Ba2Zn4Ga3Ge [C222], neutral Ge-on-Ga antisite (5-fold site), 30-atom cell by HSE03 → electronic density of states near the Fermi level (within about 0.4 eV) 0.365 states/eV per atom